DFT (r2SCAN) run on Ag2Cl6InK in R-3, No. 148 finished: ΔEf = -1.3 eV atom⁻¹